Calculated properties

monoclinic zirconia [P2_1/c], diffusion of interstitial Ru, path: the lowest for long-range travel along one line, charge +4 by r²SCAN (remark: not checked against measurements) -> migration barrier 2.93 eV